Calculated properties

bare Ru(0001) as against amorphous HfO₂ with 6.7 × 10¹⁴ OH/cm², initial uptake of tetrakis(dimethylamido)hafnium after the inhibitor benzaldehyde (100 Pa; a layer with a one-molecule gap in each cell wherever it stays), precursor pressure at the surface 10 Pa / transition-state theory on optB88-vdW//r2SCAN+rVV10 (no better than guessing on published processes) (remark: r2SCAN+rVV10 missed its lab check on sticking probabilities; first steps on ideal surfaces, not a film's selectivity; one patch of a glass that a learned potential made; the limits are for a further step that takes 1 s or no time; this approach missed its lab check on selectivity; uptake on Ru(0001) is rough) / lower limit of log_10[R_uptake(Ru(0001))/R_uptake(HfO₂)] at 250 °C -5.3 / lower limit of log_10[R_uptake(Ru(0001))/R_uptake(HfO₂)] at 350 °C -8.2 / upper limit of log10(R_Ru(0001)/R_HfO₂) for uptake at 250 °C -1.0 / upper limit of log10(R_Ru(0001)/R_HfO₂) for uptake at 350 °C -2.5